Simulation summary

baddeleyite-type HfO2, Ta substituting for Hf (Ta_Hf), in the q = +1 charge state
functional: r²SCAN
distance of the tantalum atom from its nominal lattice position: 0.02 angstrom

zinc blende AlP, Ta substituting for Al (Ta_Al), charge state 0, 2 unpaired spins
functional: r²SCAN
distance of the tantalum atom from its nominal lattice position: 0.00 angstrom